Task: estimate the r²SCAN+SOC result for ordered Sn0.125Ge0.125Si0.75 (No. 6).
Answer: energy relative to the composition-weighted average of SnSi3 and GeSi3 in their P2/m forms 3.169 meV per atom